Within DFT (r2SCAN), CdPuO4 (C2/m, No. 12) is found to have a theoretical density of 9.36 g/cm3, an E_compound − E_competing phases of 66 meV per atom and a cohesive energy E_c of 4.76 eV atom⁻¹.
Within DFT (r2SCAN), Ca2Pt3O8 (R-3m) is found to have a theoretical density of 7.67 g/cm3, an E_compound − E_competing phases of -19 meV per atom and a cohesive energy E_c of 4.92 eV atom⁻¹.
Within DFT (r2SCAN), Sc6SiS5 (C2/m) is found to have a theoretical density of 3.48 g/cm3, an E_compound − E_competing phases of 3 meV per atom, a cohesive energy E_c of 5.55 eV atom⁻¹ and a D(E_F) of 0.42 per eV per atom.
Within r2SCAN+rVV10, RbAu2Sb2 (C2/m, No. 12) is found to have a theoretical density of 9.04 g/cm3, an E_compound − E_competing phases of 17 meV per atom, a cohesive energy E_c of 3.11 eV atom⁻¹ and a D(E_F) of 0.31 per eV per atom.
MnCu47Sn16 (Cm, No. 8) was studied in DFT (r2SCAN), where its theoretical density equals 9.09 g/cm3, its E_compound − E_competing phases equals 33 meV per atom, its cohesive energy E_c equals 3.70 eV atom⁻¹ and its D(E_F) equals 0.25 per eV per atom.
NbPd6Al (P4/mmm, No. 123) was studied in DFT (r2SCAN), where its theoretical density equals 10.58 g/cm3, its E_compound − E_competing phases equals 0 meV per atom, its cohesive energy E_c equals 4.88 eV atom⁻¹ and its D(E_F) equals 0.20 per eV per atom.
Mn2Fe3Al4 (C2/m, No. 12) was studied in DFT (r2SCAN), where its theoretical density equals 5.52 g/cm3, its E_compound − E_competing phases equals 104 meV per atom, its cohesive energy E_c equals 4.04 eV atom⁻¹ and its D(E_F) equals 0.49 per eV per atom.
olivine-type Mg2SnSe4 was studied in r2SCAN+rVV10, where its theoretical density equals 4.59 g/cm3, its E_compound − E_competing phases equals 11 meV per atom and its cohesive energy E_c equals 3.58 eV atom⁻¹.